Computed values

crystal, space group, case, theory, DOS within ~0.4 eV of EF [states/eV per atom], spin polarisation of the electronic states near the Fermi level [%], M_tot per cell [μ_B], maximum local spin moment [μ_B]
VPt₄S₃Se₇, Cm, "Bi_{Pt} (site 4 of 4), x_Bi = 25%", r2SCAN+D3(BJ), 0.411, 29.37, 1.423, 1.671